- Co1 Si2 in Fm-3m, #225, (111) cleavage with C occupying interstitial sites on the fracture plane, fluorite prototype, 2.05 C/nm² or 1 per 4 primitive cells in the plane, uncharged cell, cleavage between planes with d = 1.53 Å, Si outermost on both fracture surfaces: RPBE on rescaled r2SCAN geometries (remark: not checked against measurements) segregation energy per C atom from the bulk to the relaxed fracture surface (negative for an embrittler) -0.92 eV, relaxed (W_sep − W_sep,pure)/W_sep,pure -11.2 %, ideal work of separation to form two relaxed surfaces 2.33 J/m^2